When triclinic C$_{8}$H$_{12}$N$_{8}$O$_{5}$ (space group P$\bar{1}$, #2) is calculated with HSE, the computed smallest direct band-gap energy E$_{g}$,dir is 4.27 eV and the computed electronic band gap E$_{g}$ with SOC included is 4.25 eV.

When orthorhombic In$_{3}$AsSe$_{3}$ (space group Pmn2$_{1}$, #31) is calculated with GW (G0W0 from r²SCAN), the computed smallest direct band-gap energy E$_{g}$,dir is 1.22 eV, the quasiparticle residue at the top of the valence band is 0.73, the Z factor at the conduction band edge is 0.78, the computed electronic band gap E$_{g}$ with SOC included is 1.20 eV and the computed smallest direct gap including spin–orbit coupling (SOC) is 1.22 eV.

When Li3CeCl7 (space group #8) is calculated with HSE, the computed smallest direct band-gap energy E$_{g}$,dir is 2.57 eV, the computed electronic band gap E$_{g}$ with SOC included is 2.41 eV and the computed smallest direct gap including spin–orbit coupling (SOC) is 2.43 eV.

We ran HSE on rhombohedral C$_{2}$H$_{3}$O$_{3}$PPb (space group R$\bar{3}$, #148) and found that its computed smallest direct band-gap energy E$_{g}$,dir is 5.11 eV, its computed electronic band gap E$_{g}$ with SOC included is 5.00 eV and its computed smallest direct gap including spin–orbit coupling (SOC) is 5.00 eV.

We ran HSE on rhombohedral CrGeS$_{3}$ (space group R$\bar{3}$, #148) and found that its computed smallest direct band-gap energy E$_{g}$,dir is 2.51 eV.

We ran HSE on monoclinic K$_{3}$Pm$_{2}$BiSe$_{6}$ (space group C2/m, #12) (remark: 4f levels left out) and found that its computed smallest direct band-gap energy E$_{g}$,dir is 3.42 eV.

When monoclinic Na$_{3}$YCr$_{2}$S$_{6}$ (space group C2/m, #12) is calculated with HSE, the computed smallest direct band-gap energy E$_{g}$,dir is 2.83 eV.

When orthorhombic InAlN$_{2}$ (space group Pna2$_{1}$, #33) is calculated with HSE, the computed smallest direct band-gap energy E$_{g}$,dir is 2.78 eV and the computed electronic band gap E$_{g}$ with SOC included is 2.78 eV. In experiments on Al0.5In0.5N (alloy, wurtzite, P63mc), the optical gap is 2.56 eV (film, sputtered on sapphire, degenerate n-type 10^20-10^21 cm-3, Burstein-Moss shifted).

When monoclinic BaEuF$_{5}$ (space group C2/c, #15) is calculated with HSE, the computed smallest direct band-gap energy E$_{g}$,dir is 5.32 eV.

We ran HSE on orthorhombic Cs$_{6}$Te$_{2}$Se (space group Immm, #71) and found that its computed smallest direct band-gap energy E$_{g}$,dir is 2.74 eV, its computed electronic band gap E$_{g}$ with SOC included is 2.49 eV and its computed smallest direct gap including spin–orbit coupling (SOC) is 2.59 eV.

When Na2NiMnO4 (space group P2/m) is calculated with HSE, the computed smallest direct band-gap energy E$_{g}$,dir is 2.63 eV.

When C8H12ClN3O3S (space group P21) is calculated with HSE, the computed smallest direct band-gap energy E$_{g}$,dir is 4.09 eV and the computed electronic band gap E$_{g}$ with SOC included is 4.07 eV.